Task: estimate the DFT (PBE) result for CdMnO₂ (No. 12) ([100] axis strained uniaxially by +1.6%).
Answer: net magnetic moment 0.00 μB/atom

Task: estimate the DFT (PBE) result for vanadium mononitride (No. 194) (biaxially strained by +1.5% in the (0001) plane).
Answer: density of states within about 0.2 eV of the Fermi level 0.432 states/eV per atom, energy relative to the unstrained cell 7.965 meV/atom and mean in-plane stress, positive in tension 9.739 GPa

Q: What does DFT (PBE) give for MnP-type nickel monosilicide ([010] axis strained uniaxially by -1%)?
A: The density of states within about 0.2 eV of the Fermi level is 0.251 states/eV per atom.

Q: What does PBE+D3(BJ) give for BiInSe₂Te (No. 160)?
A: The density is 7.095 g/cm³, the mean distance to the nearest neighbour is 2.883 Å, the lattice constant a is 4.170 Å, the lattice constant c is 28.41 Å and the mean distance from the In site to its 6 nearest neighbours is 2.912 Å.